crystal; space group; system; theory; remark; net magnetic moment [μB per atom]
Ti2Si2CrC5; P3m1; -; WC; -; 0.19
tetragonal spinel ZnV2O4; -; +1% biaxial strain in the (001) plane; SOGGA; -; 0.00
CrN; I4/mmm, #139; +1% biaxial strain in the (110) plane; r2SCAN; -; 0.00
PuRu; Pm-3m, #221; +0.8% uniaxial strain along [110]; r2SCAN; doubtful; 2.13
CrGaF6; P3, #143; -; HSE06; -; 0.38
BeMnTe2; I-42d, #122; -; r2SCAN; not the ground state; 1.25
Fe13Ga3; Amm2, #38; at 10 GPa; PBEsol; -; 1.63
Co3IrN; Pm-3m, #221; -; optB88-vdW; -; 0.90
Fe3Co3Pd2; P4mm; at 6 GPa; r2SCAN; -; 1.85
TiCr2AlC2; P6_3/mmc, #194; -; HISS; -; 0.78
MoRu2Ni; P4/mmm; on the lattice of NbRu2Ni; WC; -; 0.00
C10H24N2NiO6; C2, #5; at 2 GPa; HSE06; -; 0.05
PrCoSi; P4/nmm, #129; -; HSE06; doubtful: the cells may be in different spin or electronic states, so their differences needn't come from the stated change; 0.80
NbVF6; I4/mmm; +2% biaxial strain in the (110) plane; HSE06; -; 0.00
MgMnTeO6; P312, #149; -; mTASK; not the ground state; 0.33
MoCo5; Cmmm; -3% biaxial strain in the (100) plane; r2SCAN; -; 1.05